Computed values

DFT-PBE gives a (010)-oriented Ta2O5 surface [Pmmn] (6.5 Å thick film) an ionization energy of 5.58 eV.